Computed values

Task: estimate the r2SCAN result for Tl13Sb5O2 (P-1).
Answer: mean atomic volume 30.7 Å³/atom

Task: estimate the r²SCANh result for Mg₇HgCd₁₆Zn₈O₃₂ (C2/m).
Answer: mean atomic volume 11.3 Å³/atom